| compound | symmetry | case | functional | remark | surface energy γ [J/m²] |
|---|---|---|---|---|---|
| K2WO4 | #12 | (20-1) facet | DFT-r2SCAN | - | 0.25 |
| Sc2TiO5 | #62 | (101) facet | DFT-r2SCAN | - | 0.96 |
| La4Pt6O19 | #197 | (100) facet | DFT-r2SCAN | - | 1.58 |
| Mg4CdS5 | #82 | (310) facet | r2SCAN+rVV10 | - | 0.87 |
| LiSr23Zr4O32 | Cm | (001) surface | DFT-r2SCAN | - | 0.62 |
| GeS2 | #142 | (101) facet | DFT-r2SCAN | - | 0.44 |
| TiTaMo | P3m1 | (0001) surface | DFT-r2SCAN | - | 2.61 |
| Ca2La3Ge3 | P63/mcm | (11-20) surface | DFT-r2SCAN | - | 0.90 |
| SnGeSbTe | #166 | (0001) facet | r2SCAN+rVV10 | - | 0.17 |
| U4Zr5C9 | #162 | (2-1-12) facet | DFT-r2SCAN | - | 2.03 |
| Ta4NbRe5 | #166 | (10-17) facet | DFT-r2SCAN | - | 3.60 |
| CuBi | Pmma | (001) surface | r2SCAN+rVV10 | - | 0.23 |
| InAlSb2 | #26 | (010) facet | r2SCAN+rVV10 | - | 0.55 |
| Ca4Mg2Sb2S3 | P-3m1 | (01-14) surface | r2SCAN+rVV10 | may be polar | 0.68 |
| Al2Cr2V2O9 | #165 | (10-14) facet | DFT-r2SCAN | - | 1.74 |
| Sc2C | #227 | (100) facet | DFT-r2SCAN | - | 1.20 |